Computed values

According to rev-vdW-DF2, breakdown of CHCHCC already adsorbed on Al/Ir-terminated IrAl(110) into C₂H₂* and C2* (remark: this method missed its lab check) has an activation barrier from the adsorbed reactant of 1.35 eV.